{"formula": "NaHg2TcO4", "sg": "I-4m2", "xc": "r2SCAN+rVV10 shifted to the HSE06 gap", "computed onset energy in excess of the band gap Eg [eV]": 0.27, "direct absorption onset at α = 10 μm⁻¹ [eV]": 3.03, "α_direct at λ = 589 nm [per μm]": 0.086, "ideal solar cell efficiency η (thickness L = 0.5 μm, direct absorption) [%]": 14.8}
{"formula": "Ca2CrO4", "sg": "C2", "xc": "r2SCAN+U shifted to the HSE06 gap", "computed onset energy in excess of the band gap Eg [eV]": 0.30, "direct absorption onset at α = 10 μm⁻¹ [eV]": 2.70, "α_direct at λ = 589 nm [per μm]": 0.00, "ideal solar cell efficiency η (thickness L = 0.5 μm, direct absorption) [%]": 9.2}